Computed values

When a β-Al0.25Ga1.75O3/β-AlGaO3 heterostructure on a (−201) β-AlGaO3 substrate is calculated with a dielectric-dependent hybrid+SOC (remark: this method failed a lab check: barrier for holes), the Ev(β-Al0.25Ga1.75O3) - Ev(β-AlGaO3) is 0.201 eV.